formula & symmetry & case & method & remark & result \\
\hline
AuInLi$_{2}$ & F$\bar{4}$3m & - & r2SCAN & - & magnetic moment 0.00 μB per atom \\
Al$_{2}$Ge$_{3}$Ho$_{2}$ & C2/m & - & r2SCAN, with independent particles & - & film's extinction coefficient k at 193 nm 2.49; film's refractive index n at 193 nm 1.05; thickness for an optical density of 3 at 193 nm 45 nm \\
CoNbSi & Pnma & - & PBEsol & - & phonon-limited resistivity at 300 K along the best direction 39.71 μΩ cm; ratio of the highest to the lowest resistivity by direction 1.97; phonon-limited resistivity at 77 K by Ziman's formula 5.03 μΩ cm; rise of the phonon-limited resistivity with temperature at 300 K 0.399 % per K; Drude lifetime of the electrons at 300 K 38.7 fs; plasma energy in PBEsol 1.55 eV \\
Mg2InN & P63/mmc & temperature: 300, mass of: In, mass: 300.0 & Boltzmann equation in r2SCAN, with In's mass set to 300 & without scattering by electrons; metallic, and in good metals electrons carry most of the heat; the lattice part leaves out scattering by electrons, so may be too high & lattice thermal conductivity along b at 300 K by the Boltzmann equation in r2SCAN, with one element's mass changed 9.80 W/(m K); lattice thermal conductivity along c at 300 K by the Boltzmann equation in r2SCAN, with one element's mass changed 1.92 W/(m K) \\
(102) AsBaBiZn surface & I4/mmm & - & r2SCAN+rVV10 & - & surface energy 0.67 J/m² \\
SrNi4O8 & R-3m & - & r2SCAN & - & shear modulus 51 GPa; Young's modulus 132 GPa \\
Ba$_{3}$Nb$_{16}$O$_{23}$ & Cmmm & - & r2SCAN & - & width of the hyperbolic range of photon energy 0.00 eV; chroma C* 7; lightness L* 69; redness a* 1; yellowness b* 7; least plasma energy over polarisations 1.30 eV \\
Ge$_{3}$NaPt & I4mm & - & the Boltzmann equation for a metal (r2SCAN, scaled by Ziman's formula, with PBEsol's spin-orbit correction) & - & phonon-limited resistivity at 77 K by Ziman's formula 9.59 μΩ cm \\